Computed values

crystal & system & functional & remark & top of the proposed energy profile, with the gas-phase reactant as the zero of energy [eV] \\
\hline
the reaction RuCl2(CO)3* → RuCl(CO)3* + Cl* on Al-terminated RuAl(100) precovered with 1.9 CH3CH(CH2)CH3 per nm² & 1.07 nm² cell & RPBE//rev-vdW-DF2 & no saddle was found on the path & -2.49 \\